Simulation summary

| crystal | space group | case | observed | functional | remark | calculated bandgap energy [eV] |
|---|---|---|---|---|---|---|
| InAlN2 | R-3m | - | Al0.5In0.5N (alloy, wurtzite, P63mc): optical gap 2.56 eV (film, sputtered on sapphire, degenerate n-type 10^20-10^21 cm-3, Burstein-Moss shifted) | DSH | - | 3.14 |
| Pb5SnS5Se | P3m1 | +3.6% biaxial strain in the (0001) plane, other dimensions held | - | TASK | doubtful: a control may not isolate what it is meant to, or may not be quite as described | 1.43 |
| CaLaCuGa | F-43m | - | - | WC | - | 0.00 |
| CdTiN2 | R-3m | on the lattice of CdHfN2 | - | LDA | - | 0.77 |